Q: What does PBEsol on HSE06 geometries give for Pt on Si's site in 4H-SiC in P63mc (4H polytype, charge -1, spin 3/2, on the hexagonal site of Si, about C3v symmetry, nucleus: Si with 4 C at 1.84 to 1.90 Å, 3.09 Å from the atom with the most spin, mean of 6 alike) (remark: the isotropic part lacks core polarization)?
A: The isotropic HFCC of ²⁹Si is -3.84 MHz and the ²⁹Si anisotropic hyperfine parameter b (with A∥ = a + 2b) is -0.28 MHz.